DFT results

Compound & Symmetry & Case & Functional & Result \\
\hline
InAl$_2$N$_3$ & Imm2 & - & PBEsol on HSE06 bands + spin-orbit coupling & electron mobility (directional average, 300 K) 657.7 cm² V⁻¹ s⁻¹; average in-plane electron mobility at 300 K (strain plane) 663.5 cm² V⁻¹ s⁻¹; electron mobility perpendicular to the strained plane at 300 K 646.0 cm² V⁻¹ s⁻¹; μ$_h$ (300 K, directional average) 23.66 cm² V⁻¹ s⁻¹; μ$_h$ (strain-plane average, 300 K) 32.88 cm² V⁻¹ s⁻¹; 300 K hole mobility in the direction normal to the strained plane 5.202 cm² V⁻¹ s⁻¹ \\
SiH & R$\bar{3}$m & - & PBEsol on HSE06 bands + spin-orbit coupling & electron mobility (directional average, 300 K) 138.9 cm² V⁻¹ s⁻¹; electron mobility perpendicular to the c axis at 300 K 194.2 cm² V⁻¹ s⁻¹; μ$_n$ (∥ c, T = 300 K) 28.34 cm² V⁻¹ s⁻¹; μ$_h$ (300 K, directional average) 128.6 cm² V⁻¹ s⁻¹; basal-plane hole mobility at 300 K 192.7 cm² V⁻¹ s⁻¹; c-axis hole mobility at 300 K 0.252 cm² V⁻¹ s⁻¹ \\
ScGa$_2$AlN$_4$ & Amm2 & - & PBEsol on HSE06 bands + spin-orbit coupling & electron mobility (directional average, 300 K) 1062 cm² V⁻¹ s⁻¹; electron mobility along the stress direction at 300 K 1102 cm² V⁻¹ s⁻¹; mean transverse electron mobility (⊥ to the loading axis, 300 K) 1041 cm² V⁻¹ s⁻¹; μ$_h$ (300 K, directional average) 33.09 cm² V⁻¹ s⁻¹; 300 K mobility of holes in the loading direction 11.63 cm² V⁻¹ s⁻¹; average hole mobility perpendicular to the stress at 300 K 43.82 cm² V⁻¹ s⁻¹ \\
B2PSb & R3m & +1.5% biaxial strain in the (11-20) plane & PBEsol on HSE06 bands + spin-orbit coupling & electron mobility (directional average, 300 K) 681.5 cm² V⁻¹ s⁻¹; average in-plane electron mobility at 300 K (strain plane) 755.6 cm² V⁻¹ s⁻¹; electron mobility perpendicular to the strained plane at 300 K 533.4 cm² V⁻¹ s⁻¹ \\